tetragonal P42/nmc Hf₀.₅Zr₀.₅O₂ with Mg substituting 6.25% of the cation sites and charge-compensating vacancies on 3.12% of the O sites, in-plane cell vectors of the polar phase's (111) plane scaled by -2% biaxial strain, own orientation of lowest energy, one special quasi-random Hf₁₅Zr₁₅Mg₂O₆₂ cell
functional: r2SCAN+rVV10
remark: not checked against measurements; the tetragonal cell is distorted, and is tetragonal only on average
minimum pseudocubic lattice parameter: 5.064 angstrom
median of the three pseudocubic lattice parameters: 5.087 angstrom
longest pseudocubic axis: 5.155 angstrom

polar o-phase of ZrO₂ (Pca2₁), -2% biaxial strain relative to the polar phase's (101) plane, lowest-energy orientation for this phase
functional: r2SCAN+rVV10
remark: not checked against measurements
minimum pseudocubic lattice parameter: 4.960 angstrom
median of the three pseudocubic lattice parameters: 5.076 angstrom
longest pseudocubic axis: 5.269 angstrom

antipolar orthorhombic (Pbca) ZrO2 with Ga on 3.12% of the cation sites and V on 3.12% of the cation sites, stress-free, one quasi-random Zr30GaVO64 cell
functional: r2SCAN+rVV10
remark: not checked against measurements
minimum pseudocubic lattice parameter: 5.016 angstrom
median of the three pseudocubic lattice parameters: 5.069 angstrom
longest pseudocubic axis: 5.236 angstrom

tetragonal P42/nmc Hf₀.₇₅Zr₀.₂₅O₂ with Al substituting 6.25% of the cation sites and charge-compensating vacancies on 1.56% of the O sites, zero stress, one Hf₂₃Zr₇Al₂O₆₃ special quasirandom structure (SQS)
functional: DFT (LDA)
remark: not checked against measurements; the tetragonal cell is distorted, and is tetragonal only on average
minimum pseudocubic lattice parameter: 5.008 angstrom
median of the three pseudocubic lattice parameters: 5.011 angstrom
longest pseudocubic axis: 5.103 angstrom

Pca2₁ ZrO₂ with an uncompensated oxygen-vacancy concentration of 1.56% of the O sublattice, Zr₃₂O₆₃ supercell in its lowest-energy orientation, clamped to the -2% biaxially strained (111) plane of the polar phase
functional: DFT-PBEsol
remark: not checked against measurements
minimum pseudocubic lattice parameter: 5.019 angstrom
median of the three pseudocubic lattice parameters: 5.027 angstrom
longest pseudocubic axis: 5.206 angstrom

Hf₀.₅Zr₀.₅O₂ with the monoclinic P21/c structure and dual cation substitution by Ga (6.25%) and P (6.25%), zero stress, one Hf₁₄Zr₁₄Ga₂P₂O₆₄ special quasirandom structure (SQS)
functional: DFT (LDA)
remark: not checked against measurements
minimum pseudocubic lattice parameter: 5.065 angstrom
median of the three pseudocubic lattice parameters: 5.095 angstrom
longest pseudocubic axis: 5.281 angstrom

Hf₀.₅Zr₀.₅O₂ + 3.12 at.% Be (cation basis), orthorhombic Pbca, antipolar, with 1.56% of O sites empty to balance the dopant charge, in-plane cell vectors of the polar phase's (111) plane scaled by +2% biaxial strain, own orientation of lowest energy, one special quasi-random Zr₁₆Hf₁₅BeO₆₃ cell
functional: DFT-PBEsol
remark: not checked against measurements
minimum pseudocubic lattice parameter: 5.061 angstrom
median of the three pseudocubic lattice parameters: 5.108 angstrom
longest pseudocubic axis: 5.288 angstrom

monoclinic (P21/c) HfO₂ with La on 3.12% of cation sites and H on 1.56% of anion sites, zero stress, one Hf₃₁LaO₆₃H special quasirandom structure (SQS)
functional: DFT-PBEsol
remark: not checked against measurements
minimum pseudocubic lattice parameter: 5.115 angstrom
median of the three pseudocubic lattice parameters: 5.189 angstrom
longest pseudocubic axis: 5.280 angstrom

Pca2₁ HfO₂ with Al on 6.25% and Nb on 6.25% of the cation sites, in-plane cell vectors of the polar phase's (001) plane scaled by -2% biaxial strain, own orientation of lowest energy, one special quasi-random Hf₂₈Al₂Nb₂O₆₄ cell
functional: r2SCAN+rVV10
remark: not checked against measurements
minimum pseudocubic lattice parameter: 4.879 angstrom
median of the three pseudocubic lattice parameters: 5.130 angstrom
longest pseudocubic axis: 5.246 angstrom

Ho-doped monoclinic HfO₂ (P21/c) with Ho on 6.25% of cation sites and charge-compensating vacancies on 1.56% of O sites, zero stress, one Hf₃₀Ho₂O₆₃ special quasirandom structure (SQS)
functional: DFT (LDA)
remark: not checked against measurements
minimum pseudocubic lattice parameter: 5.084 angstrom
median of the three pseudocubic lattice parameters: 5.147 angstrom
longest pseudocubic axis: 5.241 angstrom

Hf₀.₅Zr₀.₅O₂ + 6.25 at.% Sr (cation basis), orthorhombic Pbca, antipolar, with 3.12% of O sites empty to balance the dopant charge, in-plane cell vectors of the polar phase's (001) plane scaled by 0% biaxial strain, own orientation of lowest energy, one special quasi-random Hf₁₅Zr₁₅Sr₂O₆₂ cell
functional: DFT-PBEsol
remark: not checked against measurements
minimum pseudocubic lattice parameter: 5.040 angstrom
median of the three pseudocubic lattice parameters: 5.097 angstrom
longest pseudocubic axis: 5.266 angstrom

polar orthorhombic (Pca21) HfO2, clamped to the polar phase's (101) plane at +3% biaxial strain, in its own lowest orientation
functional: r2SCAN+rVV10
remark: not checked against measurements
minimum pseudocubic lattice parameter: 5.056 angstrom
median of the three pseudocubic lattice parameters: 5.169 angstrom
longest pseudocubic axis: 5.254 angstrom

non-polar Pbcn phase of HfO₂ with 6.25% of the cations replaced by Gd and 1.56% of the O sites vacant for charge compensation, in-plane cell vectors of the polar phase's (111) plane scaled by +3% biaxial strain, own orientation of lowest energy, one special quasi-random Hf₃₀Gd₂O₆₃ cell
functional: r2SCAN+rVV10
remark: not checked against measurements
minimum pseudocubic lattice parameter: 5.054 angstrom
median of the three pseudocubic lattice parameters: 5.214 angstrom
longest pseudocubic axis: 5.530 angstrom

Hf₀.₅Zr₀.₅O₂ with the monoclinic P21/c structure and dual cation substitution by Si (3.12%) and Ce (3.12%), zero stress, one Hf₁₅Zr₁₅SiCeO₆₄ special quasirandom structure (SQS)
functional: DFT (LDA)
remark: not checked against measurements
minimum pseudocubic lattice parameter: 5.094 angstrom
median of the three pseudocubic lattice parameters: 5.137 angstrom
longest pseudocubic axis: 5.275 angstrom

Ca,Ta:HfO₂, orthorhombic Pbcn, 3.12% Ca + 6.25% Ta on cation sites, zero stress, one Hf₂₉Ta₂CaO₆₄ special quasirandom structure (SQS)
functional: r2SCAN+rVV10
remark: not checked against measurements
minimum pseudocubic lattice parameter: 4.899 angstrom
median of the three pseudocubic lattice parameters: 5.206 angstrom
longest pseudocubic axis: 5.721 angstrom

ZrO₂:Be (Pca2₁, 3.12% cation-site substitution, 1.56% of O sites vacant for charge balance), in-plane cell vectors of the polar phase's (001) plane scaled by -2% biaxial strain, own orientation of lowest energy, one special quasi-random Zr₃₁BeO₆₃ cell
functional: DFT-PBEsol
remark: not checked against measurements
minimum pseudocubic lattice parameter: 4.967 angstrom
median of the three pseudocubic lattice parameters: 5.148 angstrom
longest pseudocubic axis: 5.253 angstrom

Pca2₁ HfO₂ with Y on 6.25% and Nb on 6.25% of the cation sites, in-plane cell vectors of the polar phase's (001) plane scaled by 0% biaxial strain, own orientation of lowest energy, one special quasi-random Hf₂₈Y₂Nb₂O₆₄ cell
functional: DFT-r2SCAN
remark: not checked against measurements
minimum pseudocubic lattice parameter: 5.043 angstrom
median of the three pseudocubic lattice parameters: 5.072 angstrom
longest pseudocubic axis: 5.257 angstrom

antipolar Pbca Hf₀.₅Zr₀.₅O₂ co-doped with 3.12% Al and 3.12% Gd on the cation sublattice and charge-compensated by 1.56% vacancies on the O sublattice, zero stress, one Hf₁₅Zr₁₅AlGdO₆₃ special quasirandom structure (SQS)
functional: r2SCAN+rVV10
remark: not checked against measurements
minimum pseudocubic lattice parameter: 5.019 angstrom
median of the three pseudocubic lattice parameters: 5.076 angstrom
longest pseudocubic axis: 5.235 angstrom

HfO₂ + 12.5 at.% Y (cation basis), orthorhombic Pbca, antipolar, with 3.12% of O sites empty to balance the dopant charge, in-plane cell vectors of the polar phase's (001) plane scaled by -2% biaxial strain, own orientation of lowest energy, one special quasi-random Hf₂₈Y₄O₆₂ cell
functional: DFT (LDA)
remark: not checked against measurements
minimum pseudocubic lattice parameter: 4.916 angstrom
median of the three pseudocubic lattice parameters: 5.084 angstrom
longest pseudocubic axis: 5.223 angstrom

HfO₂ + 6.25 at.% In (cation basis), orthorhombic Pbca, antipolar, with 1.56% of O sites empty to balance the dopant charge, in-plane cell vectors of the polar phase's (111) plane scaled by 0% biaxial strain, own orientation of lowest energy, one special quasi-random Hf₃₀In₂O₆₃ cell
functional: DFT (LDA)
remark: not checked against measurements
minimum pseudocubic lattice parameter: 4.972 angstrom
median of the three pseudocubic lattice parameters: 5.002 angstrom
longest pseudocubic axis: 5.184 angstrom

non-polar orthorhombic (Pbcn) ZrO2 with Se on 3.12% of the anion sites, no applied stress or strain, modeled with a Zr₃₂O₆₂Se₂ cell
functional: DFT-PBEsol
remark: not checked against measurements
minimum pseudocubic lattice parameter: 5.055 angstrom
median of the three pseudocubic lattice parameters: 5.216 angstrom
longest pseudocubic axis: 5.654 angstrom

t-phase ZrO₂ (space group P42/nmc) with 6.25 cation% Zn and 6.25 cation% W, zero stress, one Zr₂₈Zn₂W₂O₆₄ special quasirandom structure (SQS)
functional: DFT (LDA)
remark: not checked against measurements
minimum pseudocubic lattice parameter: 5.022 angstrom
median of the three pseudocubic lattice parameters: 5.026 angstrom
longest pseudocubic axis: 5.152 angstrom

monoclinic (P21/c) HfO2 with Ca on 3.12% of the cation sites, compensating vacancies on 1.56% of the O sites and uncompensated vacancies on 3.12% of the O sites, stress-free, one quasi-random Hf31CaO61 cell
functional: DFT-HSE06
remark: not checked against measurements; only r2SCAN+rVV10 found the lowest electronic state
minimum pseudocubic lattice parameter: 5.126 angstrom
median of the three pseudocubic lattice parameters: 5.173 angstrom
longest pseudocubic axis: 5.303 angstrom

HfO₂ + 12.5 at.% La (cation basis), orthorhombic Pbca, antipolar, with 3.12% of O sites empty to balance the dopant charge, in-plane cell vectors of the polar phase's (111) plane scaled by 0% biaxial strain, own orientation of lowest energy, one special quasi-random Hf₂₈La₄O₆₂ cell
functional: DFT-r2SCAN
remark: not checked against measurements
minimum pseudocubic lattice parameter: 5.075 angstrom
median of the three pseudocubic lattice parameters: 5.170 angstrom
longest pseudocubic axis: 5.289 angstrom